Calculated properties

Within the study of a defect (r2SCAN, against HSE06's band edges), an interstitial hydrogen atom in tetragonal BaSr2BiIBr2 [No. 123] is found to have a formation energy of the defect with the Fermi level at mid-gap, under growth conditions that favour it of 0.99 eV.
Within r2SCAN, Ni5PtZn2 [P-4m2] is found to have a bulk modulus of 196 GPa.
Within r2SCAN, hexagonal Ta2Co3Ga [No. 194] is found to have a largest atom-resolved magnetic moment of 1.87 μ_B, a volume magnetization μ_0M of 0.89 T, a spin polarization ratio at the Fermi energy (absolute value) of 11 % and an energy by which FM order is favored over the best competing order of 23 meV per magnetic atom.
Within r2SCAN+rVV10, the (041) face of orthorhombic Cs2Rb2PdTe2Cl2 [No. 63] is found to have a specific surface energy of 0.29 J m-2.
Within r2SCAN+rVV10, orthorhombic TlI3 [No. 63] is found to have a formation enthalpy of -0.33 eV atom⁻¹.
MgZn7Se8 [F-43m] was studied in HSE06, where its calculated band gap equals 2.55 eV.
Na2Li2Sr2CaSi2N6 [Cm] was studied in r2SCAN, where its formation enthalpy equals -0.92 eV atom⁻¹.
The (21-31) face of hexagonal ReOs3Ir3 [No. 176] was studied in r2SCAN, where its vacuum work function equals 5.33 eV.
Within r2SCAN+rVV10, monoclinic Cd5O2(PO4)2 [No. 14] is found to have a formation enthalpy of -1.86 eV atom⁻¹.
Within r2SCAN, the (10-1) face of monoclinic LiCuGa2O4 [No. 7] is found to have a specific surface energy of 1.16 J m-2.
Within r2SCAN, tetragonal NaMn5Ir4As [No. 129] is found to have a crystal elongation from the Wulff construction of 1, a flatness of the equilibrium crystal shape of 6.97, an area fraction of the dominant facet family in the Wulff shape of 79 %, an area-averaged γ of the equilibrium crystal shape (ECS) of 0.61 J m-2, a nanoparticle formation energy (size 5 nm) of -0.256 eV atom⁻¹ and an equilibrium morphology sphericity of 0.53.
Within learned potential, on a structure that it relaxed and DFT didn't, the (0001) surface of Fe2Si [P-3m1] is found to have a MLIP adsorption energy of C (MLIP-relaxed structure, no DFT relaxation) of 2.45 eV, a MLIP adsorption energy of O (MLIP-relaxed structure, no DFT relaxation) of -0.42 eV and a MLIP-predicted adsorption energy difference (C minus O) at the MLIP-optimized geometry without DFT reoptimization of 2.88 eV.
rhombohedral Li8HfO6 [No. 148] was studied in r2SCAN, where its ρ equals 4.17 g/cm^3, its energy relative to competing phases equals -1 meV atom⁻¹ and its energy of cohesion equals 4.80 eV atom⁻¹.
Within r2SCAN, cubic HfB12 [No. 225] is found to have a mean atomic volume of 7.7 Å^3/atom.
cubic TaRe [No. 221] was studied in r2SCAN, where its mean atomic volume equals 16.2 Å^3/atom.
Within r2SCAN, monoclinic NbS2Br2 [No. 12] is found to have a magnetic moment per atom of 0.00 μB/atom.